| formula | space group | system | method | length of lattice vector a [Å] | unit-cell parameter b [Å] | lattice constant c [Å] | calculated density [g/cc] | mean distance to the closest neighbouring atom [Å] | minimum first-shell distance around O [Å] |
|---|---|---|---|---|---|---|---|---|---|
| BaGa4O7 | Pmn21 | -0.5% biaxial strain in the (001) plane | HSE | 13.20 | 5.278 | 5.061 | 4.976 | 1.884 | 1.807 |